At the r²SCAN+D4 level, AgBiF₅ in C2/c shows a highest magnetic moment on any atom of 0.49 Bohr magnetons, a magnetisation μ_0M of 0.00 T and an energy of the lowest non-ferromagnetic order relative to the ferromagnetic state of -68 meV per magnetic atom.

According to r2SCAN meta-GGA, Co₂TaGa in Fm3̄m has a highest magnetic moment on any atom of 1.16 Bohr magnetons, a magnetisation μ_0M of 0.45 T, an abs((N_↑ − N_↓)/(N_↑ + N_↓)) at E_F of 100 % and an energy of the lowest non-ferromagnetic order relative to the ferromagnetic state of 127 meV per magnetic atom.

According to r²SCAN+U, PrMnO3 in Pnma (remark: 4f moments left out) has a highest magnetic moment on any atom of 3.37 Bohr magnetons, a magnetisation μ_0M of 0.76 T, an abs((N_↑ − N_↓)/(N_↑ + N_↓)) at E_F of 100 % and an energy of the lowest non-ferromagnetic order relative to the ferromagnetic state of 7 meV per magnetic atom.

At the r²SCAN+U+rVV10 level, KNiO₂ in C2/m shows a highest magnetic moment on any atom of 1.02 Bohr magnetons, a magnetisation μ_0M of 0.00 T and an energy of the lowest non-ferromagnetic order relative to the ferromagnetic state of -5 meV per magnetic atom.

At the r2SCAN meta-GGA level, LiCoAs in P4/nmm shows a highest magnetic moment on any atom of 0.84 Bohr magnetons, a magnetisation μ_0M of 0.00 T, an abs((N_↑ − N_↓)/(N_↑ + N_↓)) at E_F of 0.0 % and an energy of the lowest non-ferromagnetic order relative to the ferromagnetic state of -16 meV per magnetic atom.

At the r2SCAN meta-GGA level, Mn₅FeIr₃Pt in I4₁md shows a highest magnetic moment on any atom of 3.66 Bohr magnetons, a magnetisation μ_0M of 0.00 T, an abs((N_↑ − N_↓)/(N_↑ + N_↓)) at E_F of 0.0 % and an energy of the lowest non-ferromagnetic order relative to the ferromagnetic state of -295 meV per magnetic atom.

At the r2SCAN meta-GGA level, ZrMnPd2 in Fm-3m shows a highest magnetic moment on any atom of 4.28 Bohr magnetons, a magnetisation μ_0M of 0.80 T, an abs((N_↑ − N_↓)/(N_↑ + N_↓)) at E_F of 5 % and an energy of the lowest non-ferromagnetic order relative to the ferromagnetic state of 5 meV per magnetic atom.

According to r2SCAN meta-GGA, nickel(III) oxide (Ni₂O₃) in R3̄c has a highest magnetic moment on any atom of 0.94 Bohr magnetons, a magnetisation μ_0M of 0.52 T, an abs((N_↑ − N_↓)/(N_↑ + N_↓)) at E_F of 100 % and an energy of the lowest non-ferromagnetic order relative to the ferromagnetic state of 8.2 meV per magnetic atom.

According to r2SCAN meta-GGA, LiCr₂O₄ in Pmc2₁ has a highest magnetic moment on any atom of 2.14 Bohr magnetons, a magnetisation μ_0M of 0.88 T, an abs((N_↑ − N_↓)/(N_↑ + N_↓)) at E_F of 100 % and an energy of the lowest non-ferromagnetic order relative to the ferromagnetic state of 7 meV per magnetic atom.

According to r2SCAN meta-GGA, NiRuO₃(OH) in Cc has a highest magnetic moment on any atom of 1.42 Bohr magnetons and a magnetisation μ_0M of 0.00 T.

According to r2SCAN meta-GGA, TiOI in Pmmn (remark: the magnetic order is undecided) has a highest magnetic moment on any atom of 0.69 Bohr magnetons, a magnetisation μ_0M of 0.17 T and an energy of the lowest non-ferromagnetic order relative to the ferromagnetic state of 0.0 meV per magnetic atom.

According to r2SCAN meta-GGA, MnFe₂S₄ in Imma has a highest magnetic moment on any atom of 3.92 Bohr magnetons, a magnetisation μ_0M of 0.42 T, an abs((N_↑ − N_↓)/(N_↑ + N_↓)) at E_F of 27 % and an energy of the lowest non-ferromagnetic order relative to the ferromagnetic state of -362.8 meV per magnetic atom.

According to r²SCAN+U+rVV10, Rb₂V₂HCl₅ in Amm2 has a highest magnetic moment on any atom of 2.48 Bohr magnetons and a magnetisation μ_0M of 0.28 T.

At the r2SCAN meta-GGA level, Hf3Co4Sn in P4/mmm shows a highest magnetic moment on any atom of 1.34 Bohr magnetons, a magnetisation μ_0M of 0.37 T, an abs((N_↑ − N_↓)/(N_↑ + N_↓)) at E_F of 96 % and an energy of the lowest non-ferromagnetic order relative to the ferromagnetic state of 31 meV per magnetic atom.

According to r2SCAN meta-GGA, NaCu₂F₆ in Imma has a highest magnetic moment on any atom of 1.04 Bohr magnetons, a magnetisation μ_0M of 0.02 T, an abs((N_↑ − N_↓)/(N_↑ + N_↓)) at E_F of 30 % and an energy of the lowest non-ferromagnetic order relative to the ferromagnetic state of -52 meV per magnetic atom.

According to r²SCAN+U, La2Mn2O5 in Ima2 has a highest magnetic moment on any atom of 4.05 Bohr magnetons, a magnetisation μ_0M of 0.00 T and an energy of the lowest non-ferromagnetic order relative to the ferromagnetic state of -55 meV per magnetic atom.

According to r²SCAN+U, lithium iron(III) oxide (LiFeO₂) in P6₂22 has a highest magnetic moment on any atom of 3.73 Bohr magnetons, a magnetisation μ_0M of 0.00 T and an energy of the lowest non-ferromagnetic order relative to the ferromagnetic state of -279.5 meV per magnetic atom. In the lab, LiFeO2 (tetragonal, I41/amd) shows an ordered moment of 4.5 μB (for Fe, 77 K).

According to GGA-PBE, Cs₅MnSe₄ in I4̄ has a highest magnetic moment on any atom of 3.55 Bohr magnetons, a magnetisation μ_0M of 0.11 T, an abs((N_↑ − N_↓)/(N_↑ + N_↓)) at E_F of 100 % and an energy of the lowest non-ferromagnetic order relative to the ferromagnetic state of 11 meV per magnetic atom.

According to r2SCAN meta-GGA, UPt2AlSi in P4/nmm has a highest magnetic moment on any atom of 2.41 Bohr magnetons, a magnetisation μ_0M of 0.00 T, an abs((N_↑ − N_↓)/(N_↑ + N_↓)) at E_F of 0.0 % and an energy of the lowest non-ferromagnetic order relative to the ferromagnetic state of -17 meV per magnetic atom.

At the r2SCAN meta-GGA level, B2 GdZn shows a highest magnetic moment on any atom of 7.30 Bohr magnetons, a magnetisation μ_0M of 1.96 T, an abs((N_↑ − N_↓)/(N_↑ + N_↓)) at E_F of 13 % and an energy of the lowest non-ferromagnetic order relative to the ferromagnetic state of 37 meV per magnetic atom. Measurements on GdZn (Pm-3m) find a saturation moment per atom of 3.35 μB (CsCl type).

At the r²SCAN+U+rVV10 level, iron oxychloride (FeOCl) in Pmmn shows a highest magnetic moment on any atom of 3.89 Bohr magnetons, a magnetisation μ_0M of 0.00 T and an energy of the lowest non-ferromagnetic order relative to the ferromagnetic state of -111.6 meV per magnetic atom.

According to r2SCAN meta-GGA, Y₃Mn₃Ga₂Al in P6̄2m (remark: the magnetic order is undecided) has a highest magnetic moment on any atom of 4.09 Bohr magnetons, a magnetisation μ_0M of 0.29 T, an abs((N_↑ − N_↓)/(N_↑ + N_↓)) at E_F of 31 % and an energy of the lowest non-ferromagnetic order relative to the ferromagnetic state of -165 meV per magnetic atom.

At the r²SCAN+U level, Lu3CrO6 in R-3 (remark: the magnetic order is undecided) shows a highest magnetic moment on any atom of 2.50 Bohr magnetons, a magnetisation μ_0M of 0.27 T and an energy of the lowest non-ferromagnetic order relative to the ferromagnetic state of 0.0 meV per magnetic atom.

At the r2SCAN meta-GGA level, TiMnPd in P4/nmm shows a highest magnetic moment on any atom of 3.91 Bohr magnetons, a magnetisation μ_0M of 0.00 T, an abs((N_↑ − N_↓)/(N_↑ + N_↓)) at E_F of 0.0 % and an energy of the lowest non-ferromagnetic order relative to the ferromagnetic state of -247 meV per magnetic atom.